diamond cubic Si (space group No. 227), selenium–hydrogen complex (Se(Si)–Hᵢ), charge +1, atom: Se with 4 Si at 2.44 to 3.15 Å, part of the defect; r2SCAN ΔSCF (remark: such values missed their lab check, which had only other elements; one k-point can split like atoms by about 0.3 eV); initial-state Se 3d binding-energy shift with respect to the Se_Si defect with charge 0: 0.29 eV